MnCo₂ [P3̄m1, #164]; DFT (r2SCAN); formation energy: -0.04 eV per atom